Computed values

## InGaZnO₄ in the amorphous phase, O atom (of a hydroxyl; neighbours Ga at 1.87 Å (which has 4 O), Zn at 2.09 Å (4 O), Zn at 2.09 Å (4 O); H at 1.000 Å; 1.0 Å from the defect) at interstitial H (charge +1; as a hydroxyl; nearest metals Ga at 2.5 Å, Zn at 2.5 Å, Zn at 2.5 Å, Zn at 2.6 Å and Ga at 3.0 Å), broadening of 1 eV, energy axis shifted so the ZnO peak matches experiment
r²SCAN with half a core hole results
remark: such values missed their lab check; a learned potential made the glass
O K-edge absorption onset at a cross section of 0.25 Mb: 534.43 eV
O K-edge XAS centroid (528–548 eV): 540.46 eV
position of the only O K-edge absorption peak: 540.0 eV